compound, symmetry, theory, result
SrCu3Pd4O12, "Im-3, cubic", r2SCAN, Cu–O nearest-neighbor distance 1.87 angstrom; Pd–O nearest-neighbor distance 2.03 angstrom; Sr–O nearest-neighbor distance 2.69 angstrom
Sr2TiRuO6, "Fm-3m, cubic", r2SCAN, Ti–O nearest-neighbor distance 1.95 angstrom; Ru–O nearest-neighbor distance 1.97 angstrom; Sr–O nearest-neighbor distance 2.77 angstrom
AgSeF5, Pnma, r2SCAN+rVV10, Se–F nearest-neighbor distance 1.75 angstrom; Ag–F nearest-neighbor distance 2.50 angstrom
SrMnIrSi2, "I-4m2, tetragonal", r2SCAN, Ir–Si nearest-neighbor distance 2.42 angstrom; Mn–Si nearest-neighbor distance 2.42 angstrom; Sr–Si nearest-neighbor distance 3.19 angstrom
CaMg3Ag2, "P6/mmm, hexagonal", r2SCAN, Mg–Ag nearest-neighbor distance 2.83 angstrom; Ca–Ag nearest-neighbor distance 3.42 angstrom
CaNiGa, "P4/nmm, tetragonal", r2SCAN, Ni–Ga nearest-neighbor distance 2.41 angstrom; Ca–Ni nearest-neighbor distance 2.98 angstrom
Ca3TiTa3N8, R-3m, r2SCAN, Ti–N nearest-neighbor distance 2.10 angstrom; Ta–N nearest-neighbor distance 2.11 angstrom; Ca–N nearest-neighbor distance 2.40 angstrom
LiHgPaCl6, "P-31c, trigonal", r2SCAN+rVV10, Li–Cl nearest-neighbor distance 2.56 angstrom; Pa–Cl nearest-neighbor distance 2.56 angstrom; Hg–Cl nearest-neighbor distance 3.55 angstrom
TiFe2Ni9, "P4/mmm, tetragonal", r2SCAN, Fe–Ni nearest-neighbor distance 2.48 angstrom; Ni–Ni nearest-neighbor distance 2.48 angstrom; Ti–Ni nearest-neighbor distance 2.50 angstrom
MnRu3Al4, "I4/mmm, tetragonal", r2SCAN, Ru–Al nearest-neighbor distance 2.52 angstrom; Mn–Al nearest-neighbor distance 2.64 angstrom
PaHBr2, P63/mmc, r2SCAN+rVV10, Pa–H nearest-neighbor distance 2.22 angstrom; Pa–Br nearest-neighbor distance 3.02 angstrom
HfZr2Ir2CuAl3, "Amm2, orthorhombic", r2SCAN, Cu–Al nearest-neighbor distance 2.50 angstrom; Ir–Al nearest-neighbor distance 2.71 angstrom; Hf–Ir nearest-neighbor distance 2.76 angstrom; Zr–Ir nearest-neighbor distance 2.78 angstrom
Mg4(CN2)N2, "Pnma, orthorhombic", r2SCAN, C–N nearest-neighbor distance 1.22 angstrom; Mg–N nearest-neighbor distance 2.06 angstrom
Ra2AmMoO6, Fmmm, r2SCAN+U, Mo–O nearest-neighbor distance 1.93 angstrom; Am–O nearest-neighbor distance 2.25 angstrom; Ra–O nearest-neighbor distance 3.03 angstrom
Li2Si, "R-3m, rhombohedral", r2SCAN, Si–Si nearest-neighbor distance 2.27 angstrom; Li–Si nearest-neighbor distance 2.61 angstrom
Ba4LaTa10O30, "Imm2, orthorhombic", r2SCAN, Ta–O nearest-neighbor distance 1.94 angstrom; La–O nearest-neighbor distance 2.47 angstrom; Ba–O nearest-neighbor distance 2.77 angstrom
La2InBi5, "Cmmm, orthorhombic", r2SCAN+rVV10, In–Bi nearest-neighbor distance 3.33 angstrom; Bi–Bi nearest-neighbor distance 3.46 angstrom; La–Bi nearest-neighbor distance 3.46 angstrom
K2BaCdBr6, "R3, rhombohedral", r2SCAN+rVV10, Cd–Br nearest-neighbor distance 2.77 angstrom; Ba–Br nearest-neighbor distance 3.13 angstrom; K–Br nearest-neighbor distance 3.20 angstrom
HfNi5, "P6/mmm, hexagonal", r2SCAN, Ni–Ni nearest-neighbor distance 2.34 angstrom; Hf–Ni nearest-neighbor distance 2.70 angstrom
ZrIrZn, Cmcm, r2SCAN, Zn–Zn nearest-neighbor distance 2.61 angstrom; Ir–Zn nearest-neighbor distance 2.64 angstrom; Zr–Ir nearest-neighbor distance 2.72 angstrom
Mg2HfIn4, "Cmmm, orthorhombic", r2SCAN, Hf–In nearest-neighbor distance 3.02 angstrom; Mg–In nearest-neighbor distance 3.02 angstrom
MnRhGe, "P-62m, hexagonal", r2SCAN, Rh–Ge nearest-neighbor distance 2.46 angstrom; Mn–Ge nearest-neighbor distance 2.66 angstrom
Cu2C2N3H2Cl2, Imma, r2SCAN, C–H nearest-neighbor distance 1.08 angstrom; C–N nearest-neighbor distance 1.32 angstrom; Cu–N nearest-neighbor distance 1.92 angstrom; Cu–Cl nearest-neighbor distance 2.23 angstrom
CsKMnCl4, "P2_1/m, monoclinic", r2SCAN+U+rVV10, Mn–Cl nearest-neighbor distance 2.33 angstrom; K–Cl nearest-neighbor distance 3.15 angstrom; Cs–Cl nearest-neighbor distance 3.36 angstrom
Ba2Sr3Au4, "P2_1/c, monoclinic", r2SCAN, Au–Au nearest-neighbor distance 2.97 angstrom; Sr–Au nearest-neighbor distance 3.20 angstrom; Ba–Au nearest-neighbor distance 3.43 angstrom
MgFe4As12, Im-3, r2SCAN, Fe–As nearest-neighbor distance 2.36 angstrom; Mg–As nearest-neighbor distance 3.11 angstrom
CsNaGa2I8, "R-3, rhombohedral", r2SCAN+rVV10, Ga–I nearest-neighbor distance 2.55 angstrom; Na–I nearest-neighbor distance 3.19 angstrom; Cs–I nearest-neighbor distance 4.09 angstrom
V6FePd, "Pm-3, cubic", r2SCAN, V–V nearest-neighbor distance 2.30 angstrom; V–Fe nearest-neighbor distance 2.62 angstrom; V–Pd nearest-neighbor distance 2.65 angstrom
C17H13AgClN3S, "P-1, triclinic", r2SCAN+rVV10, C–H nearest-neighbor distance 1.08 angstrom; C–N nearest-neighbor distance 1.29 angstrom; C–C nearest-neighbor distance 1.35 angstrom; C–S nearest-neighbor distance 1.74 angstrom; Ag–C nearest-neighbor distance 2.07 angstrom; Ag–Cl nearest-neighbor distance 2.39 angstrom
Cs2CuSb, "Cmcm, orthorhombic", r2SCAN+rVV10, Cu–Sb nearest-neighbor distance 2.49 angstrom; Cs–Cu nearest-neighbor distance 3.62 angstrom
SrRu2Ge3, "Cmcm, orthorhombic", r2SCAN, Ru–Ge nearest-neighbor distance 2.46 angstrom; Sr–Ge nearest-neighbor distance 3.13 angstrom
PdSb2O6, "P-31m, trigonal", r2SCAN, Sb–O nearest-neighbor distance 1.99 angstrom; Pd–O nearest-neighbor distance 2.27 angstrom